{"compound": "AgCd2InS4", "space_group": "I-42m", "method": "r2SCAN meta-GGA", "temperature derivative of the valence band maximum energy at room temperature without thermal expansion [meV/K]": 0.08, "zero-point renormalization of the valence band maximum at fixed lattice parameters [meV]": 42, "VBM renormalization at room temperature without thermal expansion [meV]": 51}
{"compound": "K2Ca(CO3)2", "space_group": "R-3m", "method": "r2SCAN meta-GGA", "temperature derivative of the valence band maximum energy at room temperature without thermal expansion [meV/K]": 0.50, "zero-point renormalization of the valence band maximum at fixed lattice parameters [meV]": 359, "VBM renormalization at room temperature without thermal expansion [meV]": 441}
{"compound": "rocksalt magnesium selenide", "method": "r2SCAN meta-GGA", "temperature derivative of the valence band maximum energy at room temperature without thermal expansion [meV/K]": 0.34, "zero-point renormalization of the valence band maximum at fixed lattice parameters [meV]": 98, "VBM renormalization at room temperature without thermal expansion [meV]": 162}
{"compound": "YAl7N8", "space_group": "Cm", "method": "r2SCAN meta-GGA", "temperature derivative of the valence band maximum energy at room temperature without thermal expansion [meV/K]": 0.44, "zero-point renormalization of the valence band maximum at fixed lattice parameters [meV]": 303, "VBM renormalization at room temperature without thermal expansion [meV]": 381}
{"compound": "scheelite-type barium molybdate", "space_group": "I41/a", "method": "r2SCAN meta-GGA", "temperature coefficient of the conduction band edge at room temperature (fixed lattice) [meV/K]": -0.77, "conduction band edge shift due to zero-point motion in a fixed cell [meV]": -370, "CBM renormalization at room temperature without thermal expansion [meV]": -512}
{"compound": "ordered InAs0.75P0.25", "space_group": "P-43m", "method": "r2SCAN meta-GGA", "temperature coefficient of the conduction band edge at room temperature (fixed lattice) [meV/K]": -0.05, "conduction band edge shift due to zero-point motion in a fixed cell [meV]": -8, "CBM renormalization at room temperature without thermal expansion [meV]": -20}
{"compound": "hexagonal lithium peroxide", "space_group": "P63/mmc", "method": "r2SCAN meta-GGA", "temperature derivative of the valence band maximum energy at room temperature without thermal expansion [meV/K]": 0.22, "zero-point renormalization of the valence band maximum at fixed lattice parameters [meV]": 414, "VBM renormalization at room temperature without thermal expansion [meV]": 435}
{"compound": "fluorite calcium fluoride", "method": "r2SCAN meta-GGA", "temperature derivative of the valence band maximum energy at room temperature without thermal expansion [meV/K]": 0.78, "zero-point renormalization of the valence band maximum at fixed lattice parameters [meV]": 465, "VBM renormalization at room temperature without thermal expansion [meV]": 580}
{"compound": "HfGeTe4", "space_group": "Cmc21", "method": "r2SCAN meta-GGA", "temperature derivative of the valence band maximum energy at room temperature without thermal expansion [meV/K]": 0.08, "zero-point renormalization of the valence band maximum at fixed lattice parameters [meV]": 10, "VBM renormalization at room temperature without thermal expansion [meV]": 27}
{"compound": "ordered Mg0.25Zn0.75S", "space_group": "P-43m", "method": "r2SCAN meta-GGA", "temperature coefficient of the conduction band edge at room temperature (fixed lattice) [meV/K]": -0.28, "conduction band edge shift due to zero-point motion in a fixed cell [meV]": -57, "CBM renormalization at room temperature without thermal expansion [meV]": -113}
{"compound": "AgInP2Se6", "space_group": "P-31c", "method": "r2SCAN meta-GGA", "temperature derivative of the valence band maximum energy at room temperature without thermal expansion [meV/K]": 0.18, "zero-point renormalization of the valence band maximum at fixed lattice parameters [meV]": 42, "VBM renormalization at room temperature without thermal expansion [meV]": 78}
{"compound": "tetragonal lanthanum vanadate", "method": "r2SCAN meta-GGA", "temperature coefficient of the conduction band edge at room temperature (fixed lattice) [meV/K]": -0.17, "conduction band edge shift due to zero-point motion in a fixed cell [meV]": -193, "CBM renormalization at room temperature without thermal expansion [meV]": -218}
{"compound": "Lu6WO12", "space_group": "R-3", "method": "r2SCAN meta-GGA", "temperature derivative of the valence band maximum energy at room temperature without thermal expansion [meV/K]": 0.66, "zero-point renormalization of the valence band maximum at fixed lattice parameters [meV]": 321, "VBM renormalization at room temperature without thermal expansion [meV]": 450}
{"compound": "Mg2SnSiP4", "space_group": "I-4", "method": "r2SCAN meta-GGA", "temperature derivative of the valence band maximum energy at room temperature without thermal expansion [meV/K]": 0.23, "zero-point renormalization of the valence band maximum at fixed lattice parameters [meV]": 50, "VBM renormalization at room temperature without thermal expansion [meV]": 96}
{"compound": "Sr(SCN)2", "space_group": "C2/c", "method": "r2SCAN meta-GGA", "temperature derivative of the valence band maximum energy at room temperature without thermal expansion [meV/K]": 0.83, "zero-point renormalization of the valence band maximum at fixed lattice parameters [meV]": 183, "VBM renormalization at room temperature without thermal expansion [meV]": 365}
{"compound": "BiInSe2", "space_group": "R3m", "method": "r2SCAN meta-GGA", "temperature coefficient of the conduction band edge at room temperature (fixed lattice) [meV/K]": -0.28, "conduction band edge shift due to zero-point motion in a fixed cell [meV]": -24, "CBM renormalization at room temperature without thermal expansion [meV]": -95}
{"compound": "AgCuCdSiTe4", "space_group": "I-4", "method": "r2SCAN meta-GGA", "temperature derivative of the valence band maximum energy at room temperature without thermal expansion [meV/K]": -0.01, "zero-point renormalization of the valence band maximum at fixed lattice parameters [meV]": 8, "VBM renormalization at room temperature without thermal expansion [meV]": 3}
{"compound": "B3 beryllium sulfide", "method": "r2SCAN meta-GGA", "temperature derivative of the valence band maximum energy at room temperature without thermal expansion [meV/K]": 0.19, "zero-point renormalization of the valence band maximum at fixed lattice parameters [meV]": 111, "VBM renormalization at room temperature without thermal expansion [meV]": 140}
{"compound": "hexagonal perovskite Ba5Ta4O15", "method": "r2SCAN meta-GGA", "temperature coefficient of the conduction band edge at room temperature (fixed lattice) [meV/K]": -0.20, "conduction band edge shift due to zero-point motion in a fixed cell [meV]": -217, "CBM renormalization at room temperature without thermal expansion [meV]": -246}
{"compound": "AuInSe2", "space_group": "P-421m", "method": "r2SCAN meta-GGA", "temperature derivative of the valence band maximum energy at room temperature without thermal expansion [meV/K]": 0.40, "zero-point renormalization of the valence band maximum at fixed lattice parameters [meV]": 38, "VBM renormalization at room temperature without thermal expansion [meV]": 138}
{"compound": "Ag2SiS3", "space_group": "P21/c", "method": "r2SCAN meta-GGA", "temperature derivative of the valence band maximum energy at room temperature without thermal expansion [meV/K]": 0.26, "zero-point renormalization of the valence band maximum at fixed lattice parameters [meV]": 65, "VBM renormalization at room temperature without thermal expansion [meV]": 122}
{"compound": "Sr2MgSb2", "space_group": "Cmc21", "method": "r2SCAN meta-GGA", "temperature coefficient of the conduction band edge at room temperature (fixed lattice) [meV/K]": -0.09, "conduction band edge shift due to zero-point motion in a fixed cell [meV]": -23, "CBM renormalization at room temperature without thermal expansion [meV]": -41}
{"compound": "SiCl3", "space_group": "C2/m", "method": "r2SCAN meta-GGA", "temperature coefficient of the conduction band edge at room temperature (fixed lattice) [meV/K]": -0.84, "conduction band edge shift due to zero-point motion in a fixed cell [meV]": -215, "CBM renormalization at room temperature without thermal expansion [meV]": -378}
{"compound": "2H-YCuO2", "space_group": "P63/mmc", "method": "r2SCAN meta-GGA", "temperature derivative of the valence band maximum energy at room temperature without thermal expansion [meV/K]": 0.23, "zero-point renormalization of the valence band maximum at fixed lattice parameters [meV]": 172, "VBM renormalization at room temperature without thermal expansion [meV]": 218}